DFT results

crystal & theory & interface energy [J/m²] \\
\hline
Ga on top of InAlAs2(110) & DFT (r2SCAN) & 0.52 \\
Zr3Au on top of CdZnTe2(001) & DFT (r2SCAN) & 0.02 \\
CaSi on top of Si(110), with interfacial Se & DFT (r2SCAN) & 0.21 \\
PdSi on top of Si(111), with interfacial In & DFT (r2SCAN) & 0.86 \\
Pd3Sn on top of 6H-SiC(000-1) & DFT (r2SCAN) & 0.98 \\
PdSi on Si(001), with segregated H & DFT (r2SCAN) & 1.05 \\
AuAl2 on top of Ge(100) & DFT (r2SCAN) & 0.95 \\
RhAs on top of AlGaN2(0001) & DFT (r2SCAN) & 1.22 \\
Ta on top of InGaP2(110) & DFT (r2SCAN) & -0.52 \\
La3Sn7 on top of 3C-SiC(100) & DFT (r2SCAN) & 1.75 \\
Y3Si5 on top of AlGaAs2(001) & DFT (r2SCAN) & -0.28 \\
Mo3Ge on top of Si(100) & DFT (r2SCAN) & 1.39 \\
Sr5Si3 on top of Si(100), with interfacial Ge & DFT (r2SCAN) & 0.11 \\
ZrNi2Si2 on In2AsP(001) & DFT (r2SCAN) & 0.27 \\
NbRh on top of GaP(100) & DFT (r2SCAN) & 0.49 \\
PtGe2 on Ge(110) & DFT (r2SCAN) & 0.56 \\